CuAlAt4 (I-4); DFT-r2SCAN; r2SCAN gap without the coupling: 2.01 eV
C4H4N6S4Zn (P212121); r2SCAN+rVV10; electrons per atom (filled shells, H 1s): 0.5; band centre from the valence band top (filled shells, H 1s): -8.25 eV; electrons per atom (filled shells, S 3p): 4.2; band centre from the valence band top (filled shells, S 3p): -2.91 eV